Computed values

With optB88-vdW//rev-vdW-DF2, we obtain for the reaction Ru(acac)2(CO)2(g) + 4 Al(CH3)2Cl(g) + 2 H2(g) → RuAl2(s) + 2 Al(CH3)Cl2(g) + CH3CCC(CH3)O(g) + CH3CHO(g) + CH3CCH(g) + 2 CO(g) + 6 CH3(g) + 2 H2O(g) (acac: acetylacetonate) (remark: this method missed its lab check, putting depositions too far uphill) a ΔE<sub>elec</sub> of reaction of 15.17 eV, a ΔG at 200 °C with each gas at 1 bar of 8.65 eV, a ΔG at 300 °C with each gas at 1 bar of 7.42 eV and a ΔG at 400 °C with each gas at 1 bar of 6.21 eV.
Calculations on the reaction 2 Co(iPr-amd)2(g) + SiCl4(g) → Co2Si(s) + 4 CH3CH(CH3)NC(CH3)NC(CH3)CH3(g) + 4 HCl(g) (iPr-amd: N,N'-diisopropylacetamidinate) with RPBE//rev-vdW-DF2 (remark: this method missed its lab check, putting depositions too far uphill) yield a ΔE<sub>elec</sub> of reaction of 1.92 eV, a ΔG at 200 °C with each gas at 1 bar of -2.84 eV, a ΔG at 300 °C with each gas at 1 bar of -3.70 eV and a ΔG at 400 °C with each gas at 1 bar of -4.56 eV.
With rev-vdW-DF2, we obtain for the reaction W((CH3)3CN)2(N(CH3)2)2(g) + BH3(g) → W(s) + BH2N(CH3)2(g) + HN(CH3)2(g) + 3 C2H4(g) + 2 HCN(g) + 2 H2(g) (remark: this method missed its lab check, putting depositions too far uphill) a ΔE<sub>elec</sub> of reaction of 5.48 eV, a ΔG at 200 °C with each gas at 1 bar of -0.21 eV, a ΔG at 300 °C with each gas at 1 bar of -1.25 eV and a ΔG at 400 °C with each gas at 1 bar of -2.28 eV.
Calculations on the reaction Cu(hfac)2(g) + 16/3 NH3(g) → Cu(s) + 3 C2H2(g) + 4 CO(g) + 8/3 N2(g) + 12 HF(g) (hfac: hexafluoroacetylacetonate) with optB88-vdW//rev-vdW-DF2 (remark: this method missed its lab check, putting depositions too far uphill) yield a ΔE<sub>elec</sub> of reaction of 8.00 eV, a ΔG at 200 °C with each gas at 1 bar of -4.63 eV, a ΔG at 300 °C with each gas at 1 bar of -6.98 eV and a ΔG at 400 °C with each gas at 1 bar of -9.35 eV.